DFT results

Hf2 N6 Nb1 Sc3 (C2/m, monoclinic)
functional: r²SCAN
C44: 185 GPa
C55: 185 GPa
C66: 176 GPa
C15: -21.1 GPa
C25: 21.9 GPa
C35: 2.6 GPa

RbAuTe4 (C2/c)
functional: r2SCAN+rVV10
average atomic basin volume of rubidium from Bader analysis: 30.0 Å³
average atomic basin volume of gold from Bader analysis: 29.1 Å³
average atomic basin volume of tellurium from Bader analysis: 39.8 Å³

Ag1 Ir1 La2 Zn4 (Amm2, orthorhombic)
functional: r²SCAN
R at λ = 450 nm: 53 %
R at λ = 550 nm: 56 %
R at λ = 633 nm: 58 %
R at λ = 650 nm: 58 %

Na3 Sb1 Sc2 Te6 (C2/m, monoclinic)
functional: r2SCAN+rVV10 shifted to the HSE06 gap
theoretical absorption threshold measured from the band-gap energy: 0.26 eV
threshold energy for direct absorption of 10 per micrometer: 2.25 eV
linear absorption coefficient (direct transitions, 589 nm): 0.00 per μm
ideal solar cell efficiency for a 0.5 μm thick absorber with direct absorption only: 15.5 %